First-principles data

| Compound | Symmetry | Method | Remark | Energy of formation [eV/atom] |
|---|---|---|---|---|
| YP2 | P6/mmm | hybrid DFT (HSE06) | - | -0.77 |
| Ag2LaSrSb2 | P-3m1 | OFR2 | doubtful: it includes the strain energy of another functional's geometry | -0.81 |
| HgPb5S6 | P-3m1 | DFT-PBEsol | - | -0.47 |
| Si4GeC3 | P-43m | RPA@r2SCAN | - | 0.16 |
| Y4AsP2Se | P2/m | AM05 | doubtful: it includes the strain energy of another functional's geometry | -1.72 |
| Cu4CdSrO6 | Pmm2 | MACE-MPA-0 (machine-learned potential) | - | -1.14 |
| Ga3AlPBiAs2 | Pm | hybrid DFT (HSE06) | doubtful: it includes the strain energy of another functional's geometry | -0.35 |
| SnInCo2Fe8 | I4/mmm | hybrid DFT (HSE06) | doubtful: it relaxed to a cell whose proportions differ from the given one's by over 8% | -0.02 |
| Ba4SiGeO4Se4 | Pm | DFT-PBEsol | - | -2.11 |
| InCu3 | P63/mmc | DFT (LDA) | doubtful: it includes the strain energy of another functional's geometry | -0.01 |
| HfZn2O4 | C2/m | r2SCAN+D3(BJ)-ATM | - | -2.51 |
| ordered Zn0.25Hg0.75Se | Amm2 | r2SCAN+D3(BJ) | doubtful: it includes the strain energy of another functional's geometry | -0.34 |
| ordered Hg0.5Zn0.5Se | R3m | r2SCAN+D3(BJ)-ATM | - | -0.51 |
| Ru3Ti2Zr | P4/mmm | DFT (LDA) | doubtful: it includes the strain energy of another functional's geometry | -0.66 |
| In2BaO4 | P6322 | SevenNet-0 (machine-learned potential) | - | -1.78 |
| Sr4RaBaS6 | C2/m | DFT-PBEsol | - | -2.15 |
| ZnIrSr2C | P4/mmm | DFT-PBEsol | - | -0.14 |
| ZnAuSr2 | R3m | r2SCAN+SOC | - | -0.52 |
| BePb3Sn2Te6 | C2/m | hybrid DFT (HSE06) | doubtful: it includes the strain energy of another functional's geometry | -0.27 |
| CdBeGe2P4 | I-4 | MS0 | - | -0.20 |
| Au2Sr2SSeF2 | P4mm | DFT-PBEsol | - | -1.92 |
| CuRhTa2 | P4/mmm | PET-OMat-S (machine-learned potential) | - | -0.14 |
| MgCd2S2Se | I-4m2 | r2SCAN+D3(BJ) | doubtful: it includes the strain energy of another functional's geometry | -1.07 |
| Pt2TiCaGe | I-4m2 | PET-OMat-S (machine-learned potential) | - | -0.83 |